Calculations on Fm-3m HfN(100) on I4/mmm Ca2ZnN2(001) with r²SCAN+rVV10 (remark: this method failed a lab check: work of separation) yield an ideal work of separation (W_sep) of 1.10 J m⁻².

With r²SCAN+rVV10, we obtain for a NaCl-type TbTe(100)/cubic HfO2(111) junction (remark: this method failed a lab check: work of separation) an ideal work of separation (W_sep) of 0.48 J m⁻².

Calculations on a cubic GaSb(100)/α-Mg3Sb2(10-11) junction with r²SCAN+rVV10 yield an ideal work of separation (W_sep) of 0.65 J m⁻², a shortest nearest-neighbor distance across the interface of 2.62 Å and an interface dipole barrier of 0.82 eV.

With r²SCAN+rVV10, we obtain for a rhombohedral NaHoS2(10-14)/half-Heusler YPtSb(110) junction an ideal work of separation (W_sep) of 0.87 J m⁻², a shortest nearest-neighbor distance across the interface of 2.54 Å and an interface dipole barrier of -0.55 eV.

With r²SCAN+rVV10, we obtain for a WC-type MoP(10-11)/monoclinic As2S3(010) junction (remark: this method failed a lab check: work of separation) an ideal work of separation (W_sep) of 1.57 J m⁻².

With r²SCAN+rVV10, we obtain for a cubic BN(110)/rhombohedral YOF(0001) junction an ideal work of separation (W_sep) of 0.45 J m⁻², a shortest nearest-neighbor distance across the interface of 1.46 Å and an interface dipole barrier of 1.63 eV.

With r²SCAN+rVV10, we obtain for a NiAs-type RhTe(10-11)/rhombohedral MgCN2(11-20) junction (remark: this method failed a lab check: work of separation) an ideal work of separation (W_sep) of 0.28 J m⁻².

With r²SCAN+rVV10, we obtain for Ba(110) on Si-ended RuSi(111) (caesium chloride structure) a separation work of 2.19 J m⁻², an interfacial work of adhesion (bounded above by 2γ of the metal) of 0.80 J m⁻², a Young contact angle θ_Y of 0 degrees and an interfacial spacing d of 2.11 Å.